## single palladium adatom at the B-type step edge, with its triangular microfacet, on copper (111)
transition-state theory on PBEsol with r2SCAN+rVV10's prefactor results
remark: the same calculation in r2SCAN+rVV10 missed its lab check on barriers
rate per path of descending the step by a hop (25 °C): 0.062 s⁻¹
rate per path of descending the step by a hop (100 °C): 28 s⁻¹
rate per path of descending the step by a hop (250 °C): 31000 s⁻¹
rate per path of descending the step by a hop (400 °C): 1.5e+06 s⁻¹